Crystal	Case	Method	Remark	NQCC C_Q for ¹⁷O [MHz]	Quadrupolar asymmetry parameter η_Q
InGaZnO4 (amorphous, low density, 5.53 g/cm³)	O atom (bonded to 3 In and 1 Zn at 1.92 to 2.33 Å), pristine, quenched model 8	r2SCAN	such values missed their lab check; a learned potential made the glass; the sign means little, as η is near 1	-1.89	0.97